DFT-LDA predicts that an atomically thin sheet of In2O (indium(I) oxide) has a work function of 4.40 eV.

HSE06 hybrid DFT predicts that an atomically thin sheet of Mn2SSe2 (two layers, turned 180°, Se over Se) has a work function of 5.87 eV.

DFT-LDA gives an atomically thin sheet of SnZnS2 (two layers, turned 180°, S over S) (remark: doubtful) a work function of 3.65 eV.

DFT-LDA predicts that an atomically thin sheet of InSb2Se (two layers, parallel, Sb over Se) (remark: doubtful) has a work function of 5.31 eV.

rVV10 predicts that an atomically thin sheet of MnSeTe (two layers, parallel, Se over Se) (remark: doubtful) has a work function of 4.67 eV.

optB86b-vdW predicts that an atomically thin sheet of CoSe (cobalt(II) selenide) (two layers, parallel, Se over a hollow) has a work function of 4.52 eV.

r²SCAN+D3(BJ) gives an atomically thin sheet of Ni3GaTe2 (two layers, turned 180°, Te over Ga) a work function of 4.38 eV.

r²SCAN+D3(BJ) gives an atomically thin sheet of TaSe2 (tantalum diselenide) (two layers, turned 180°, Se over Se) a work function of 4.78 eV.

DFT-LDA predicts that a sheet of NbSeTe (two layers, turned 180°, Se over a hollow) (remark: doubtful) has a work function of 5.33 eV.

DFT-LDA predicts that an atomically thin sheet of WSTe (two layers, parallel, S over Te) (remark: doubtful) has a work function of 3.13 eV.

rev-vdW-DF2 gives a sheet of Ni2AsSe2 (two layers, parallel, Se over Se) a work function of 5.40 eV.

r²SCAN+rVV10 gives an atomically thin sheet of NpO2F2 (neptunyl(VI) fluoride) (two layers, parallel, O over F) (remark: doubtful) a work function of 7.58 eV.

rev-vdW-DF2 predicts that an atomically thin sheet of HfBiTe (two layers, parallel, Te over Te) (remark: doubtful) has a work function of 4.77 eV.

DFT-LDA gives an atomically thin sheet of InSb2Te4 (two layers, turned 180°, Te over a deeper Te) a work function of 4.63 eV.

TM gives an atomically thin sheet of Ni2SnTe2 (two layers, parallel, Te over Te) a work function of 4.87 eV.

mBEEF predicts that a sheet of PbZnSe2 (two layers, turned 180°, Se over Se) (remark: doubtful) has a work function of 2.71 eV.